W3MoSe4Te4 (No. 187), V_Se (q = 0) (next to 3 Mo), supercell size: 48 atoms, reference: pure elements by r²SCAN+rVV10 → defect formation energy 3.64 eV
Mo3ReS7Te (No. 6), V_S (q = 0) (site 6 of 7), supercell size: 24 atoms, reference: pure elements by HSE06 (remark: doubtful: it includes the strain energy of another functional's geometry) → defect formation energy 3.07 eV
Ti3C2O (No. 12), V_Ti (q = 0) (site 1 of 2), supercell size: 36 atoms, reference: pure elements by BEEF-vdW (remark: doubtful: it includes the strain energy of another functional's geometry) → defect formation energy 4.38 eV
HfSn2S6 (No. 164), V_Hf (q = 0), supercell size: 36 atoms, reference: pure elements by LDA (remark: doubtful: it includes the strain energy of another functional's geometry) → defect formation energy 9.11 eV
GeSi11 (C222), neutral Si vacancy (site 3 of 5), 24-atom cell, Ge-rich by LAK (remark: doubtful: it includes the strain energy of another functional's geometry) → defect formation energy 4.10 eV
Ba4Ag2Ga (No. 166), V_Ga (q = 0), supercell size: 28 atoms, reference: pure elements by HSE06 (remark: doubtful: it includes the strain energy of another functional's geometry) → defect formation energy 0.73 eV
Sc3InO2 (No. 59), Sc_i (q = 0), supercell size: 24 atoms, reference: pure elements by HSE06 (remark: doubtful: it includes the strain energy of another functional's geometry) → defect formation energy 4.71 eV
Nb2WMoSe8 (No. 1), V_Se (q = 0) (site 5 of 8), supercell size: 24 atoms, reference: pure elements by optB88-vdW (remark: doubtful: it includes the strain energy of another functional's geometry) → defect formation energy 2.44 eV